First-principles data

Ga2AsCl (No. 31) by PET-MAD-S 1.6 (machine-learned potential) → wavenumber of the lowest-lying optical phonon at the Brillouin zone centre (negative if imaginary) 46.16 cm⁻¹
Al4PSb2As (No. 6) by PBEsol → wavenumber of the lowest-lying optical phonon at the Brillouin zone centre (negative if imaginary) 56.89 cm⁻¹
MgCdSTe (P3m1), +3% biaxial strain in the (0001) plane, other dimensions held by PBE → wavenumber of the lowest-lying optical phonon at the Brillouin zone centre (negative if imaginary) 42.94 cm⁻¹
AlInSb2 (No. 160), sheared by +6.75% between the [11-20] and [0001] axes by PET-OMat-S (machine-learned potential) → wavenumber of the lowest-lying optical phonon at the Brillouin zone centre (negative if imaginary) 37.17 cm⁻¹